r2SCAN+rVV10//rev-vdW-DF2 run on HCHO on CsCl-structured RuSi(110), mixed Ru/Si termination (remark: the same calculation in rev-vdW-DF2 missed its lab check) finished: binding energy to the surface (negative if bound) = -1.04 eV, ΔEf (vs. CH4(g), H2O(g), H2(g)) = 1.57 eV